formula & space group & system & functional & remark & result \\
\hline
monoclinic HfO2 & P21/c & interstitial C, charge -1, spin 1/2, about C1 symmetry, nucleus: O with 3 Hf at 2.03 to 2.15 Å, 2.65 Å from the atom with the most spin & PBEsol on HSE06 geometries & this charge is never the stable one & isotropic ¹⁷O hyperfine coupling a -11.4 MHz; axial ¹⁷O hyperfine coupling b (A∥ = a + 2b) -6.19 MHz; quadrupole coupling eQVzz/h of ¹⁷O 0.76 MHz; net spin on the atom (in its Voronoi cell) 0.041 electrons \\
transition state of the gas-phase oxidative addition IrCp(CO) + H2O → IrHCp(OH)(CO) & - & on the S = 0 spin surface & ωB97X-D3(BJ) & - & magnitude of the imaginary frequency 1303 cm-1; total Hirshfeld charge on the first reactant's atoms 0.06 e \\
XeF2 adsorbed on hydroxylated wurtzite ZnO(10-10), with 3.0 terminal OH, 3.0 bridging OH and 3.0 H2O per nm² & - & coverage 0.75 per nm², intact & ωB97M-V//r2SCAN+rVV10 & not checked against measurements; at best metastable, as a reacted form is lower in r2SCAN+rVV10 & adsorption energy (negative if bound) -0.47 eV \\
polar orthorhombic (Pca21) HfO2 with Al on 6.25% of the cation sites and compensating vacancies on 1.56% of the O sites & - & (001) film at +1% biaxial strain, one quasi-random Hf30Al2O63 cell, uniform polarization reversal with oxygen crossing the cation planes, through Pbcm & DFT (r2SCAN) & not checked against measurements & switching barrier 187.2 meV per formula unit; energy of the reversed state relative to the start, with the dopants left in place 13.0 meV per formula unit; spontaneous polarization (half the charge switched along c) 75.7 μC/cm² \\
decomposition of adsorbed Rh(cyclo[C(CHCH3)CHCHCHCH])(1,3-cyclohexadiene) to adsorbed Rh(1,3-cyclohexadiene) and adsorbed cyclo[C(CHCH3)CHCHCHCH] on the (111) surface of rhodium & - & chd: 1,3-cyclohexadiene & harmonic transition-state theory on r2SCAN+rVV10//rev-vdW-DF2 & the same calculation in rev-vdW-DF2 missed its lab check on barriers; the barrier may be far too high, as the path may not begin at the reactant's lowest pose; the saddle is mainly another motion than the bond's breaking; the slab's lower magnetic state isn't used & log10 of the forward rate constant in s⁻¹ (200 °C) 6.7; log10 of the forward rate constant in s⁻¹ (300 °C) 7.8; log10 of the forward rate constant in s⁻¹ (400 °C) 8.6; log10 of the backward rate constant in s⁻¹ (300 °C, per site at unit coverages) 3.7 \\
gas-phase ion-pair formation e⁻ + Hf(NMe2)3(NEtMe) → Hf(NMe2)3⁺ + NEtMe⁻ + e⁻ & - & - & r2SCAN-D4//ωB97X-D3(BJ) & not checked against measurements & thermochemical threshold energy at 0 K 8.59 eV \\
CF2CO on the (211) surface of iridium & - & - & rev-vdW-DF2 & this method missed its lab check & adsorption energy (negative if bound) -3.41 eV; formation energy (against H2O(g), CH4(g), HF(g) and H2(g)) 3.28 eV \\
SiC & P63mc & nitrogen on the carbon sublattice at a threading edge dislocation with b = 1/3⟨11-20⟩, 4H crystal, dislocation running along [0001], b = 1/3⟨11-20⟩, plane of glide (1-100), energetically preferred core of those found, line coverage of one defect per 10.1 Å & dielectric-dependent r2SCAN hybrid on r2SCAN geometries & the same calculation in r2SCAN missed its lab check in Si; may not be converged with the cell's size; a better reconstructed core would probably bind less & binding energy to the dislocation (positive if they attract, Fermi level at mid-gap, charge -1 at the core and +1 in the bulk) 2.23 eV \\